Calculations on the reaction HCOOH* → CHOH* + O* on Ir(211) precovered with 1.6 (EtCp) per nm² (1.82 nm² cell) with harmonic transition-state theory on RPBE//rev-vdW-DF2 (remark: any barrier to entering the layer is left out) yield a common logarithm of the reaction probability per surface collision from the gas phase at 300 °C, layer blocking not included of -8.1.